First-principles data

formula; symmetry; system; functional; remark; result
one Rh atom on free-standing pristine monolayer 1H-MoS2; -; -; rev-vdW-DF2 on r2SCAN+rVV10 geometries; the same calculation in r2SCAN+rVV10 missed its lab check; "adsorption energy at the most stable site, relative to the isolated atom (positive = bound) 3.29 eV; ETS (through-sheet penetration, free atom = 0) 0.72 eV"
quartz-type germanium dioxide; -; tungsten incorporated on the germanium sublattice (W_Ge); DFT-HSE06; a further charge may be stable; "highest stable charge state 2 e; q_min (lowest stable charge state) 0.00 e"
Sb_Si in NiSi₂(111) (Si termination, depth 4.6 Å); -; -; r2SCAN+rVV10 on rescaled rev-vdW-DF2 geometries; the same calculation in rev-vdW-DF2 missed its lab check on pure metals; energy change on replacing one silicon atom with antimony drawn from gaseous SbH₃ less 3/2 H₂, the removed atom going to solid silicon 0.74 eV
gas-phase dissociation NEtMe2⁺ → (CH3)2NCHCH3 + H⁺; -; parent molecule: ethyldimethylamine; ωB97M-V//ωB97X-D3(BJ); not checked against measurements; D(0 K) 9.69 eV
gaseous HfCl3(OSiH3); -; name: trichloro(siloxo)hafnium; CCSD(T)//ωB97X-D3(BJ); not checked against measurements; "first vertical ionization energy 11.77 eV; IE_ad 10.99 eV; electron affinity (adiabatic) 0.85 eV; vertical detachment energy of the anion 2.24 eV"
adsorbed CHC on the (321) surface of molybdenum; -; in-plane cell area 1.11 nm²; RPBE//rev-vdW-DF2; -; "mean energy of formation per adsorbate from CH₄(g) and H₂(g) at 9.0 per nm² 2.67 eV; mean energy of formation per adsorbate from CH₄(g) and H₂(g) at 10.8 per nm² 3.06 eV"
SiMe2(NMe2)2 adsorbed on hydroxylated bixbyite Y2O3(111), with 3.1 bridging OH per nm²; -; molecular adsorbate, areal density 0.52 nm⁻²; r2SCAN+rVV10; not checked against measurements; adsorbate binding energy Eb (more negative = stronger binding) -1.07 eV
MeOH adsorbed on hydroxylated monoclinic HfO2(001), with 7.6 bridging OH per nm²; -; coverage 0.95 per nm², intact; r2SCAN+rVV10; -; "shortest O-Hf bond length between adsorbate and surface 2.36 Å; shortest O-H···O hydrogen bond length, from the adsorbate's H to the acceptor 1.89 Å; largest change in d(O–H) from the free to the adsorbed molecule 0.026 Å; largest change in d(C–O) from the free to the adsorbed molecule 0.017 Å; largest change in d(C–H) from the free to the adsorbed molecule -0.008 Å"
gaseous Fe(thd)3; -; thd: 2,2,6,6-tetramethyl-3,5-heptanedionato; PBE0-D3(BJ); a ground state's spin is unsure; "molecular dipole 1.41 D; highest occupied molecular orbital eigenvalue, ε_HOMO -6.44 eV; calculated ΔE_HOMO-LUMO 4.03 eV; zero-point vibrational energy 2228.4 kJ/mol; S°(298 K) 1122 J/(mol K); calculated harmonic wavenumber of the strongest IR absorption band 1624 1/cm"
tetragonal PbTiO3; P4mm; interstitial Na; DD-RSH-CAM; "a lower state may be missing; this method missed its lab check"; "highest stable charge state 1 e; q_min (lowest stable charge state) 0.00 e"
N on O's site in amorphous In-Ga oxide (In:Ga = 2:1); -; at an O site originally bonded to In at 2.08 Å, In at 2.14 Å, In at 2.15 Å, In at 2.40 Å; DFT-r2SCAN; "a learned potential made the glass; not checked against measurements, and a related check on crystals missed; a single hole may be bound too weakly; one site in one model"; effective U of the defect 0.76 eV
first transition state in the aqueous cleavage of the Ga-O bond of Ga(OH)2(H2O)-OSn(OH)3 (a cluster model of an oxide of In, Ga, Zn or Sn, such as IGZO or ITO) by H3PO4; -; "3 further explicit waters, etchant at 1 mol/L, a path on which the metal first binds the new group; at this point: Ga-O forms and H transfer"; B3LYP-D4/C-PCM; -; "Ga–O(leaving group) distance 1.900 Å; imaginary frequency magnitude 82 1/cm; internuclear distance of the nascent Ga–O bond 2.669 Å; ∠(forming bond, bond to LG) 71 deg"
S substituting for Ni at the coincidence interface of Pnma NiSi(010) with Ta-terminated WC-type TaN(0001); -; substituting for Ni 0.5 Å from the interface plane, one solute atom per 1.42 nm², matched at 5:19 surface cells, rotated by 7.4°, TaN strained by 3.5% and -3%; DFT-r2SCAN; "not checked against measurements; an idealized interface, with no sites tried inside the TaN; the solute relaxes over 1 Å off that site"; bulk-to-segregation-site energy difference for the solute, substitutional in bulk NiSi as reference (negative = exothermic segregation) -2.22 eV
amorphous In-Ga-Zn oxide (In:Ga:Zn = 5:1:6); -; O atom (bonded to 2 In, 1 Ga and 1 Zn at 1.92 to 2.25 Å), defect-free, quenched sample 2; LAK on r2SCAN geometries; "such values missed their lab check; a learned potential made the glass; the sign means little, as η is near 1"; NQCC C_Q for ¹⁷O -2.72 MHz
O-terminated TiN(111) with 1 ML O on the sites of the next N layer and H on 1/3 of the O atoms; -; tetrakis(dimethylamido)zirconium adsorbed, A = 0.93 nm² per cell; rev-vdW-DF2//r2SCAN+rVV10; "not checked against measurements; a lower, reacted state exists"; non-dissociative adsorption energy (negative if bound) -0.55 eV
CoH(PF2)(PF3) adsorbed on Al/Co-terminated CoAl(110); -; -; r2SCAN+rVV10//rev-vdW-DF2; "the same calculation in rev-vdW-DF2 missed its lab check; the slab's lower magnetic state isn't used"; E_form using solid Co and HF, PH₃ and H₂ gases as references -5.72 eV
ethylenediamine adsorbed on bare Cu(111); -; molecular adsorbate, areal density 1.14 nm⁻²; r2SCAN+rVV10; -; "shortest N-Cu bond length between adsorbate and surface 2.11 Å; largest change in d(C–N) from the free to the adsorbed molecule 0.014 Å"
diamond-cubic germanium; Fd3̄m; diffusion of interstitial carbon, path: the lowest for long-range travel, charge 0; DFT-HSE06; the same calculation in r2SCAN missed its lab check; "lowest eigenvalue of the saddle-point elastic dipole tensor relative to the orientation-averaged ground state (positive for lattice expansion) -3.5 eV; middle principal value of the elastic dipole difference between the transition state and the orientational average of the ground state, positive for expansion -1.1 eV; largest eigenvalue of ΔPij = Pij(saddle) − ⟨Pij(ground state)⟩ averaged over orientations (positive for lattice expansion) 9.3 eV"
β-silicon nitride; P6₃/m; complex formed by hydrogen in an interstitial position and titanium incorporated on the silicon sublattice (Hᵢ–Ti_Si), charge 0, spin 1/2, about Cs symmetry, nucleus: Si with 4 N at 1.69 to 1.76 Å, 2.96 Å from the atom with the most spin, mean of 2 alike; PBEsol on HSE06 geometries; -; N↑ − N↓ in the atom's Voronoi cell 0.018 electrons
hydrogen-passivated Si(100)-2×1 surface with a single H on every dimer atom; -; "C atom (in C5H13O2Si; bonded to 2 H and 2 C) of the adsorbed product of the step Si-H* + Si(nPr)(OMe)3 → Si-Si(nPr)(OMe)2* + MeOH, θ = 0.85 nm⁻²"; r2SCAN ΔSCF on r2SCAN+rVV10 geometries; "its lab check passed, but had no case like this; the product may have lower forms"; EB(C 1s) (adsorbate-free surface E_vac = 0, calibrated to one experimental line) 289.54 eV
gas-phase dissociative ionization e⁻ + Zn(dmae)2 → Zn(dmae)⁺ + dmae + 2 e⁻; -; dmae: 2-dimethylaminoethoxo; ωB97M-V//ωB97X-D3(BJ); not checked against measurements; 0 K thermochemical threshold energy 10.82 eV
asymmetric 52.2° grain boundary (3 -4 0)/(2 -11 10) (Σ75) in CsCl-type NiAl; -; -; DFT-r2SCAN; "not checked against measurements; may depend on the cell's size"; interfacial energy of the grain boundary 1.31 J/m^2
gaseous RhCl2Br; -; name: bromodichlororhodium; ωB97M-V//ωB97X-D3(BJ); "not checked against measurements; a ground state's spin is unsure"; "first vertical ionization energy 10.00 eV; IE_ad 10.01 eV; VEA 3.10 eV; electron affinity (adiabatic) 4.22 eV"
monoclinic ZrO2; P21/c; interstitial H, charge +1; DFT-HSE06; -; "nearest-neighbor H–O distance 0.91 Å; H–O stretching force constant for the nearest O atom 44.3 eV/Å²; 2nd shortest H-O interatomic distance around H 2.01 Å; radial H–O force constant kr (2nd closest neighbouring O atom) -0.9 eV/Å²; interatomic distance r(H–O) to the 3rd closest O atom 2.26 Å; H–O stretching force constant for the 3rd nearest O atom -0.6 eV/Å²"
In-Ga-Zn oxide (amorphous, 4:1:1 metal atomic ratio); -; O atom (bonded to 2 In and 2 Zn at 1.96 to 2.31 Å), quenched, defect-free, sample ID 4; LAK on r2SCAN geometries; "such values missed their lab check; a learned potential made the glass"; NQCC C_Q for ¹⁷O 1.07 MHz
the gas-phase dissociative electron attachment e⁻ + TeCl(NCO) → Te(NCO)⁻ + Cl; -; -; CCSD(T)//ωB97X-D3(BJ); not checked against measurements; 0 K thermochemical threshold energy 0.03 eV
amorphous In-Zn oxide (In:Zn = 1:3); -; "In atom (with a share of the trapped electrons; neighbours O at 2.20, 2.25, 2.26, 2.27 and 2.38 Å; nearest metal Zn at 2.72 Å; 2.13 Å from the defect) at an O vacancy holding one H (charge -1; as H on metal; the missing O was bonded to 1 In and 3 Zn; nearest metals Zn at 1.5 Å, Zn at 2.0 Å, Zn at 2.1 Å, In at 2.1 Å and In at 3.5 Å)"; DFT-r2SCAN; "such values missed their lab check, which had only other elements; a learned potential made the glass; it may ionize in a larger cell; metals trap two of the electrons, and in HSE06 such forms are almost never as stable as charge +1; the sign means little, as η is near 1"; "¹¹⁵In NMR quadrupolar coupling parameter C_Q 165 MHz; asymmetry parameter of the nuclear quadrupole interaction 0.93"
zinc blende AlN doped with 33.3% Gd on the cation sites; -; fully relaxed, single Al₃₂Gd₁₆N₄₈ SQS; r2SCAN+rVV10; not checked against measurements; a-axis lattice constant 4.669 Å
In-Ga-Zn oxide (amorphous, 10:1:1 metal atomic ratio); -; O atom (neighbours In at 2.19 Å (which has 6 O), In at 2.20 Å (5 O), In at 2.25 Å (6 O)), undefected host, quenched structure no. 4, broadening width 1 eV, energies corrected to reproduce the experimental peak in ZnO; LAK with a full core hole on r2SCAN geometries; "not checked against measurements; a learned potential made the glass"; "cross section at the 1st of 2 maxima in the O K-edge NEXAFS spectrum 1.35 Mb; absolute height of the 2nd of 2 peaks in the oxygen K-edge absorption spectrum 0.60 Mb"
a-InGaO (In:Ga = 3:1); -; "O atom (bonded to 4 In; 3.39 Å from the defect) at an O vacancy (charge 0; the missing O was bonded to 3 In and 1 Ga; nearest metals In at 1.9 Å, In at 2.2 Å, In at 2.5 Å, Ga at 3.1 Å and Ga at 3.5 Å)"; LAK on r2SCAN geometries; "such values missed their lab check; a learned potential made the glass; it may ionize in a larger cell; includes a lasting rearrangement of the glass"; NQCC C_Q for ¹⁷O -1.97 MHz
corundum (alumina); -; carbon incorporated on the aluminum sublattice (C_Al); r2SCAN with HSE06 band edges; this method missed its lab check on levels; "ZPL energy for hole capture by the 0 charge state 4.51 eV; relaxation energy E_rel (hole capture, initial charge 0) 1.90 eV; mean phonon energy Eph for capture of a hole by the 0 charge state 85 meV; lower bound on the electron–phonon coupling strength (Huang–Rhys S) for hole capture at defect charge 0 22.5; classical activation energy for non-radiative capture of a hole by the defect with charge 0 0.90 eV; photoluminescence linewidth at 300 K for recombination of a valence-band hole with the defect in charge state 0 0.98 eV"
reduced-density amorphous InGaZnO₄ (ρ = 4.75 g cm⁻³); -; "O atom (bonded to 1 In, 1 Ga and 1 Zn; 3.27 Å from the defect) at an O vacancy (charge +2; the missing O was bonded to 1 In and 2 Ga; nearest metals In at 2.0 Å, Ga at 2.7 Å, Ga at 3.0 Å, Ga at 3.2 Å and Ga at 3.7 Å)"; DFT-r2SCAN; "not checked against measurements; a learned potential made the glass; includes a lasting rearrangement of the glass; without the cell's charged background, about 0.2 eV higher per unit of positive charge; with the core hole its sign may differ"; "initial-state O 1s core-level shift (CLS) from the mean O binding energy in the defect-free film -0.10 eV; initial-state O 1s core-level binding energy shift relative to the same atom in the defect-free structure 0.20 eV"